r²SCAN+D3(BJ) run on C12H14N4O6Cd [P-1, no. 2] (remark: doubtful) finished: harmonic mean of the directional hole effective masses = 2.833 m0
r2SCAN meta-GGA run on Al3B4N7 [R3m, no. 160], uniaxial strain ε = +0.5% along [11-20] finished: harmonic mean of the directional hole effective masses = 0.869 m0, strain energy Es = 0.211 meV/atom, uniaxial tensile stress (negative in compression) = 2.001 GPa